Computed values

With MACE-MPA-0 (machine-learned potential), we obtain for tetragonal calcium ruthenium oxide CaRuO4 (I41/a, tetragonal) a B0 of 62 GPa.

Calculations on rhombohedral Ga4Al3P3Sb4 (R3m, rhombohedral) (+2.25% [0001]/[1-100] shear strain) with SevenNet-l3i5 (machine-learned potential) (remark: without LO-TO splitting) yield a maximum zone-center phonon frequency (no LO-TO splitting) of 391 cm^-1.

Calculations on tetragonal Ti3WAu2 intermetallic (P4/mmm, tetragonal) with PBEsol yield a Debye temperature ΘD from the average sound velocity of 267.3 K.

Calculations on Hf3Ru6In2Ga (Immm) with BEEF-vdW yield a near-Fermi-level density of states (DOS, window half-width ≈ 0.4 eV) of 0.943 states/eV per atom and a mixing energy relative to HfRu2In and HfRu2Ga in the Fm-3m structure of 6.530 meV atom⁻¹.